[GGA-PBEsol] Ba2MnO4 (space group No. 139) (remark: not the ground state): magnetic moment = 0.4 Bohr magnetons per atom
[LDA] manganese disulfide (MnS2) (space group No. 186), freestanding sheet, 1 layer: magnetic moment = 0.9 Bohr magnetons per atom
[GGA-PBEsol] PuNiC2(010) surface (space group No. 38), 4.5 Å film: magnetic moment = 1.4 Bohr magnetons per atom
[r²SCAN+rVV10] Co2Ni (space group No. 141): magnetic moment = 1.5 Bohr magnetons per atom
[LDA] Cs2MoOBr5 (space group No. 107): magnetic moment = 0.1 Bohr magnetons per atom
[r²SCAN] CrB-type manganese monoboride(001) surface, 17.6 Å film: magnetic moment = 1.1 Bohr magnetons per atom
[HSE] BaMn2Ge2(101) surface (space group No. 139), 3.8 Å film: magnetic moment = 1.6 Bohr magnetons per atom
[GGA-PBEsol] ScHfCo2 (space group No. 123): magnetic moment = 0.3 Bohr magnetons per atom
[WC] MoCo2(001) surface (space group No. 63), 8.2 Å film: magnetic moment = 0.3 Bohr magnetons per atom
[r²SCAN] MnReIr8 (space group No. 83): magnetic moment = 0.3 Bohr magnetons per atom
[LDA] MgNbCo2, film with its surfaces parallel to the (110) planes, about 11 Å thick: magnetic moment = 0.0 Bohr magnetons per atom
[GGA-PBEsol] Ir2CoAl(11-20) surface (space group No. 156), 5.4 Å film: magnetic moment = 0.4 Bohr magnetons per atom
[GGA-PBEsol] Co6Pt2Ni (space group No. 12): magnetic moment = 1.3 Bohr magnetons per atom
[HSE] Co2NiPtCu6 (space group No. 6) (remark: doubtful: the cell isn't fully relaxed): magnetic moment = 0.5 Bohr magnetons per atom
[AM05] Ca3FeO4 (space group No. 221): magnetic moment = 0.5 Bohr magnetons per atom
[HISS] BaOsF6(11-20) surface (space group No. 166), 7.5 Å film: magnetic moment = 0.2 Bohr magnetons per atom
[HSE] TbPdIn (space group No. 189): magnetic moment = 2.1 Bohr magnetons per atom
[PBEsol+SOC] FeCo3Pt (space group P21/m), (010) surface, 3.6 Å film: magnetic moment = 1.8 Bohr magnetons per atom
[GGA-PBEsol] Co3Cu(110) surface (space group No. 123), 5.2 Å film: magnetic moment = 1.3 Bohr magnetons per atom
[r²SCAN] Mn2Rh6B (space group No. 225): magnetic moment = 0.9 Bohr magnetons per atom
[LDA] RhNi4(110) surface (space group No. 87), 7.9 Å film: magnetic moment = 0.7 Bohr magnetons per atom
[HSE] ordered Mn3Si0.25Ge0.75 (space group No. 221): magnetic moment = 3.1 Bohr magnetons per atom
[LDA] MnFe6Al5, film with its surfaces parallel to the (010) planes, about 12 Å thick ({110} on the underlying cubic axes): magnetic moment = 0.5 Bohr magnetons per atom
[HISS] TlCrVI6(11-20) surface (space group No. 149), 14.2 Å film: magnetic moment = 0.7 Bohr magnetons per atom